{"formula": "bare Cu(111)", "case": "surface Cu atom (bonded to 9 Cu, and to Zn of the adsorbate; 0.1 Å above the adsorbate-free surface's top heavy atom; one of 2 alike) beside intact adsorbed ZnEt2, coverage 0.67 per nm²", "xc": "r²SCAN on r²SCAN+rVV10 geometries", "remark": "at best metastable, as a reacted form is lower", "Cu Bader charge (ground state) [e]": 0.02, "final-state Bader charge of Cu, including the core-hole charge [e]": 0.52}